When lanthanum diffusion via vacancies in OsAl (space group Pm-3m, No. 221) (initial La substitution on the Os sublattice with an Os vacancy, most stable pair places La on an Al site, chemical-potential bounds set by the pure elements or zero vacancy formation energy, no other compounds considered) is calculated with RPBE on r2SCAN geometries (remark: the same calculation in r2SCAN missed its lab check; an upper bound; diffusion in real samples may be far faster), the Q with thermal equilibrium vacancies (Os-rich limit) is 3.64 eV and the Q with thermal equilibrium vacancies (Al-rich limit) is 2.91 eV.
We ran r²SCAN on calcium diffusion via vacancies in IrO2 (space group P42/mnm, No. 136) (substitutional on the Ir site, paired with an Ir vacancy, chemical potentials limited by the elemental phases or spontaneous vacancy formation, competing compounds neglected) (remark: this method missed its lab check; a structure wasn't relaxed in its final electronic state; diffusion in real samples may be far faster) and found that its Q with thermal equilibrium vacancies (Ir-rich limit) is 8.52 eV and its Q with thermal equilibrium vacancies (O-rich limit) is 5.66 eV.
When cadmium diffusion via vacancies in ScAl (space group Pm-3m, No. 221) (substitutional on the Sc site, paired with a Sc vacancy, chemical potentials limited by the elemental phases or spontaneous vacancy formation, competing compounds neglected) is calculated with optB86b-vdW on r2SCAN geometries (remark: the same calculation in r2SCAN missed its lab check; the whole cell distorts, so it may depend on the cell's size; an upper bound; diffusion in real samples may be far faster), the Q with thermal equilibrium vacancies (Sc-rich limit) is 2.51 eV and the Q with thermal equilibrium vacancies (Al-rich limit) is 1.56 eV.
We ran RPBE on r2SCAN geometries on Bi migration by the vacancy mechanism in TaSi2 (space group P6222) (on Si's site, paired with a vacancy of Si, rich limits set by the pure elements or spontaneous vacancies, ignoring other compounds) (remark: the same calculation in r2SCAN missed its lab check; diffusion in real samples may be far faster) and found that its Q with thermal equilibrium vacancies (Ta-rich limit) is 1.61 eV and its Q with thermal equilibrium vacancies (Si-rich limit) is 2.28 eV.
When osmium diffusion via vacancies in TaC (space group Fm-3m, No. 225) (substitutional on the Ta site, paired with a Ta vacancy, chemical potentials limited by the elemental phases or spontaneous vacancy formation, competing compounds neglected) is calculated with r²SCAN (remark: this method missed its lab check; diffusion in real samples may be far faster), the Q with thermal equilibrium vacancies (Ta-rich limit) is 7.00 eV and the Q with thermal equilibrium vacancies (C-rich limit) is 6.37 eV.
We ran RPBE on r2SCAN geometries on Au migration by the vacancy mechanism in RhSi (space group Pnma) (on Si's site, paired with a vacancy of Si, axes b < a < c, rich limits set by the pure elements or spontaneous vacancies, ignoring other compounds) (remark: the same calculation in r2SCAN missed its lab check; diffusion in real samples may be far faster) and found that its Q with thermal equilibrium vacancies (Rh-rich limit) is 1.47 eV and its Q with thermal equilibrium vacancies (Si-rich limit) is 3.05 eV.
When beryllium diffusion via vacancies in TiB2 (space group P6/mmm, No. 191) (substitutional on the Ti site, paired with a Ti vacancy, chemical potentials limited by the elemental phases or spontaneous vacancy formation, competing compounds neglected) is calculated with r²SCAN (remark: this method missed its lab check; may not be converged with the cell's size; diffusion in real samples may be far faster), the Q with thermal equilibrium vacancies (Ti-rich limit) is 9.98 eV and the Q with thermal equilibrium vacancies (B-rich limit) is 6.61 eV.
We ran PBEsol on r2SCAN geometries on iron diffusion via vacancies in HfB2 (space group P6/mmm, No. 191) (substitutional on the Hf site, paired with a Hf vacancy, chemical potentials limited by the elemental phases or spontaneous vacancy formation, competing compounds neglected) (remark: the same calculation in r2SCAN missed its lab check; may not be converged with the cell's size; an upper bound; diffusion in real samples may be far faster) and found that its Q with thermal equilibrium vacancies (Hf-rich limit) is 10.25 eV and its Q with thermal equilibrium vacancies (B-rich limit) is 7.02 eV.
When cadmium diffusion via vacancies in TaN (space group P-62m, No. 189) (substitutional on the Ta site, paired with a Ta vacancy, chemical potentials limited by the elemental phases or spontaneous vacancy formation, competing compounds neglected) is calculated with optB86b-vdW on r2SCAN geometries (remark: the same calculation in r2SCAN missed its lab check; may not be converged with the cell's size; diffusion in real samples may be far faster), the Q with thermal equilibrium vacancies (Ta-rich limit) is 7.32 eV and the Q with thermal equilibrium vacancies (N-rich limit) is 4.64 eV.
When gold diffusion via vacancies in Zr (space group P63/mmc, No. 194) (on the Zr sublattice, in a pair with one Zr vacancy) is calculated with optB86b-vdW on r2SCAN geometries (remark: the same calculation in r2SCAN missed its lab check on differences between solutes), the activation energy of diffusion with equilibrium vacancies is 2.93 eV and the activation energy for diffusion with a frozen-in vacancy concentration is 0.76 eV.
When bismuth diffusion via vacancies in ZrC (space group Fm-3m, No. 225) (substitutional on the C site, paired with a C vacancy, chemical potentials limited by the elemental phases or spontaneous vacancy formation, competing compounds neglected) is calculated with PBEsol on r2SCAN geometries (remark: the same calculation in r2SCAN missed its lab check; diffusion in real samples may be far faster), the Q with thermal equilibrium vacancies (Zr-rich limit) is 3.34 eV and the Q with thermal equilibrium vacancies (C-rich limit) is 4.30 eV.
We ran r²SCAN on lithium diffusion via vacancies in RhAl (space group Pm-3m, No. 221) (substitutional on the Rh site, paired with a Rh vacancy, chemical potentials limited by the elemental phases or spontaneous vacancy formation, competing compounds neglected) (remark: this method missed its lab check; an upper bound; diffusion in real samples may be far faster) and found that its Q with thermal equilibrium vacancies (Rh-rich limit) is 5.29 eV and its Q with thermal equilibrium vacancies (Al-rich limit) is 3.51 eV.
When Ca migration by the vacancy mechanism in ZrN (space group Fm-3m) (on Zr's site, paired with a vacancy of Zr, rich limits set by the pure elements or spontaneous vacancies, ignoring other compounds) is calculated with RPBE on r2SCAN geometries (remark: the same calculation in r2SCAN missed its lab check; diffusion in real samples may be far faster), the Q with thermal equilibrium vacancies (Zr-rich limit) is 6.09 eV and the Q with thermal equilibrium vacancies (N-rich limit) is 4.12 eV.
We ran RPBE on r2SCAN geometries on Au migration by the vacancy mechanism in RuSi (space group Pm-3m) (on Ru's site, paired with a vacancy of Ru, rich limits set by the pure elements or spontaneous vacancies, ignoring other compounds) (remark: the same calculation in r2SCAN missed its lab check; may not be converged with the cell's size; an upper bound; diffusion in real samples may be far faster) and found that its Q with thermal equilibrium vacancies (Ru-rich limit) is 4.20 eV and its Q with thermal equilibrium vacancies (Si-rich limit) is 3.73 eV.
We ran r²SCAN on osmium diffusion via vacancies in MoSi2 (space group I4/mmm, No. 139) (substitutional on the Mo site, paired with a Mo vacancy, chemical potentials limited by the elemental phases or spontaneous vacancy formation, competing compounds neglected) (remark: this method missed its lab check; may not be converged with the cell's size; an upper bound; diffusion in real samples may be far faster) and found that its Q with thermal equilibrium vacancies (Mo-rich limit) is 10.11 eV and its Q with thermal equilibrium vacancies (Si-rich limit) is 8.70 eV.
When calcium diffusion via vacancies in NiSi2 (space group Fm-3m, No. 225) (substitutional on the Si site, paired with a Si vacancy, chemical potentials limited by the elemental phases or spontaneous vacancy formation, competing compounds neglected) is calculated with r²SCAN (remark: this method missed its lab check; diffusion in real samples may be far faster), the Q with thermal equilibrium vacancies (Ni-rich limit) is 0.77 eV and the Q with thermal equilibrium vacancies (Si-rich limit) is 0.94 eV.
When indium diffusion via vacancies in TiSi2 (space group Cmcm, No. 63) (on the Si site, paired with a V_Si, axes a < c < b, rich limits from the pure elements or spontaneous vacancy formation, competing phases ignored) is calculated with RPBE on r2SCAN geometries (remark: the same calculation in r2SCAN missed its lab check; diffusion in real samples may be far faster), the Q with thermal equilibrium vacancies (Ti-rich limit) is 0.57 eV and the Q with thermal equilibrium vacancies (Si-rich limit) is 1.26 eV.
We ran r²SCAN on Ge migration by the vacancy mechanism in Nb2N (space group P-31m) (on Nb's site, paired with a vacancy of Nb, rich limits set by the pure elements or spontaneous vacancies, ignoring other compounds) (remark: this method missed its lab check; diffusion in real samples may be far faster) and found that its Q with thermal equilibrium vacancies (Nb-rich limit) is 5.39 eV and its Q with thermal equilibrium vacancies (N-rich limit) is 3.81 eV.
We ran RPBE on r2SCAN geometries on Co migration by the vacancy mechanism in Pd2Si (space group P-62m) (on Pd's site, paired with a vacancy of Pd, rich limits set by the pure elements or spontaneous vacancies, ignoring other compounds) (remark: the same calculation in r2SCAN missed its lab check; a lower path may be missing; diffusion in real samples may be far faster) and found that its Q with thermal equilibrium vacancies (Pd-rich limit) is 2.79 eV and its Q with thermal equilibrium vacancies (Si-rich limit) is 1.80 eV.
When chromium diffusion via vacancies in TiAl3 (space group I4/mmm, No. 139) (initial Cr substitution on the Al sublattice with an Al vacancy, most stable pair places Cr on a Ti site, chemical-potential bounds set by the pure elements or zero vacancy formation energy, no other compounds considered) is calculated with optB86b-vdW on r2SCAN geometries (remark: the same calculation in r2SCAN missed its lab check; an upper bound; diffusion in real samples may be far faster), the Q with thermal equilibrium vacancies (Ti-rich limit) is 2.54 eV and the Q with thermal equilibrium vacancies (Al-rich limit) is 3.08 eV.
When platinum diffusion via vacancies in TiSi (space group Pnma, No. 62) (on the Si site, paired with a V_Si, axes b < c < a, rich limits from the pure elements or spontaneous vacancy formation, competing phases ignored) is calculated with RPBE on r2SCAN geometries (remark: the same calculation in r2SCAN missed its lab check; an upper bound; diffusion in real samples may be far faster), the Q with thermal equilibrium vacancies (Ti-rich limit) is 3.76 eV and the Q with thermal equilibrium vacancies (Si-rich limit) is 5.24 eV.
We ran PBEsol on r2SCAN geometries on sodium diffusion via vacancies in Ni2Si (space group Pnma, No. 62) (Ni sublattice, paired with V_Ni, lattice parameters b < a < c, rich limits at the elemental references or the onset of spontaneous vacancy formation, other compounds not considered) (remark: the same calculation in r2SCAN missed its lab check; diffusion in real samples may be far faster) and found that its Q with thermal equilibrium vacancies (Ni-rich limit) is 2.52 eV and its Q with thermal equilibrium vacancies (Si-rich limit) is 1.58 eV.
When osmium diffusion via vacancies in Al3Sc (space group Pm-3m, No. 221) (substitutional on the Al site, paired with an Al vacancy, chemical potentials limited by the elemental phases or spontaneous vacancy formation, competing compounds neglected) is calculated with PBEsol on r2SCAN geometries (remark: the same calculation in r2SCAN missed its lab check; diffusion in real samples may be far faster), the Q with thermal equilibrium vacancies (Al-rich limit) is 3.87 eV and the Q with thermal equilibrium vacancies (Sc-rich limit) is 3.24 eV.
When Co migration by the vacancy mechanism in NbSi2 (space group P6222) (on Si's site, paired with a vacancy of Si, rich limits set by the pure elements or spontaneous vacancies, ignoring other compounds) is calculated with RPBE on r2SCAN geometries (remark: the same calculation in r2SCAN missed its lab check; diffusion in real samples may be far faster), the Q with thermal equilibrium vacancies (Nb-rich limit) is 2.02 eV and the Q with thermal equilibrium vacancies (Si-rich limit) is 2.81 eV.